Simulation summary

Task: estimate the PBE+D3(BJ) result for a sheet of 2H-VS2 (space group P63/mmc) (2 layers).
Answer: cleavage energy 0.57 J/m^2